Computed values

Li$_2$IrIn in F$\bar{4}$3m
functional: PBEsol + SOC
plasma energy: 5.7 eV
root mean square Fermi speed: 0.75 ×10⁶ m/s
states of both spins at Fermi level: 0.33 per eV per atom
electron phonon coupling lambda: 0.27
transport electron phonon coupling: 0.27
phonon energy below which half of the transport coupling lies: 8.3 meV

Ti$_7$SiN$_8$ in Fm$\bar{3}$m
functional: r2SCAN
plasma energy: 5.4 eV
root mean square Fermi speed: 0.46 ×10⁶ m/s
states of both spins at Fermi level: 0.48 per eV per atom
electron phonon coupling lambda: 0.80
transport electron phonon coupling: 0.98
phonon energy below which half of the transport coupling lies: 25 meV

ScNiAl$_2$ in Cmcm
functional: r2SCAN
plasma energy: 4.1 eV
root mean square Fermi speed: 0.50 ×10⁶ m/s
states of both spins at Fermi level: 0.40 per eV per atom
electron phonon coupling lambda: 0.25
transport electron phonon coupling: 0.26
phonon energy below which half of the transport coupling lies: 23 meV

YRhSi in Pnma
functional: r2SCAN
plasma energy: 3.0 eV
root mean square Fermi speed: 0.39 ×10⁶ m/s
states of both spins at Fermi level: 0.41 per eV per atom
electron phonon coupling lambda: 0.39
transport electron phonon coupling: 0.41
phonon energy below which half of the transport coupling lies: 16 meV

Sc$_5$Bi$_4$Se in I4/mmm
functional: PBEsol + SOC
plasma energy (a): 2.8 eV
plasma energy (c): 1.8 eV

Mn$_3$Pt in P$\bar{4}$m2
functional: PBEsol
plasma energy (carriers by spin, each): 2.3 eV
states at Fermi level (carriers by spin, each): 0.74 per eV per atom
electron phonon coupling lambda (carriers by spin, each): 0.92
transport electron phonon coupling (carriers by spin, each): 0.83

Ti3Al in P63/mmc
functional: r2SCAN
plasma energy: 2.2 eV
root mean square Fermi speed: 0.26 ×10⁶ m/s
coupling weighted logarithmic mean phonon energy: 23 meV
coupling weighted root mean square phonon energy: 26 meV
lambda times mean square phonon energy: 140 meV²
phonon energy below which half of lambda lies: 24 meV

thiospinel CuIr$_2$S$_4$ in Fd$\bar{3}$m
functional: r2SCAN
plasma energy: 2.3 eV
root mean square Fermi speed: 0.26 ×10⁶ m/s
coupling weighted logarithmic mean phonon energy: 15 meV
coupling weighted root mean square phonon energy: 22 meV
lambda times mean square phonon energy: 300 meV²
phonon energy below which half of lambda lies: 13 meV

In$_3$SbTe$_2$ in Immm
functional: PBEsol + SOC
plasma energy (a): 5.8 eV
plasma energy (b): 6.2 eV
plasma energy (c): 5.5 eV

BaIrIn$_2$ in Cmcm
functional: r2SCAN
plasma energy (a): 4.2 eV
plasma energy (b): 2.6 eV
plasma energy (c): 4.0 eV

YRu$_3$B$_2$ in P6/mmm
functional: r2SCAN
plasma energy: 4.5 eV
root mean square Fermi speed: 0.42 ×10⁶ m/s
coupling weighted logarithmic mean phonon energy: 15 meV
coupling weighted root mean square phonon energy: 24 meV
lambda times mean square phonon energy: 400 meV²
phonon energy below which half of lambda lies: 16 meV

Y5Al3C4 in P4/mbm
functional: r2SCAN
plasma energy (a): 1.9 eV
plasma energy (c): 2.8 eV

ScPtGe in Pnma
functional: r2SCAN
plasma energy (a): 3.5 eV
plasma energy (b): 4.9 eV
plasma energy (c): 3.4 eV

DyAu2Si2 in I4/mmm
functional: r2SCAN
plasma energy (a): 5.1 eV
plasma energy (c): 5.0 eV

YPd$_5$Al$_2$ in I4/mmm
functional: r2SCAN
plasma energy: 4.1 eV
root mean square Fermi speed: 0.66 ×10⁶ m/s
states of both spins at Fermi level: 0.23 per eV per atom
electron phonon coupling lambda: 0.13
transport electron phonon coupling: 0.13
phonon energy below which half of the transport coupling lies: 15 meV

Y$_3$In$_5$ in Cmcm
functional: r2SCAN
plasma energy: 3.2 eV
root mean square Fermi speed: 0.47 ×10⁶ m/s
states of both spins at Fermi level: 0.45 per eV per atom
electron phonon coupling lambda: 0.38
transport electron phonon coupling: 0.38
phonon energy below which half of the transport coupling lies: 11 meV